First-principles data

formula  case  functional  remark  ¹⁷O C_Q [MHz]
InGaZnO4 (amorphous)  O atom (bonded to 2 In and 1 Zn; 3.18 Å from the defect) at an O vacancy holding one H (charge -1; as H on metal; the missing O was bonded to 1 In, 1 Ga and 1 Zn; nearest metals In at 1.8 Å, Zn at 1.9 Å, Ga at 2.1 Å, In at 2.7 Å and In at 3.5 Å)  HSE06 on r2SCAN geometries  such values missed their lab check; a learned potential made the glass; it may ionize in a larger cell; metals trap two of the electrons, and in HSE06 such forms are almost never as stable as charge +1  4.23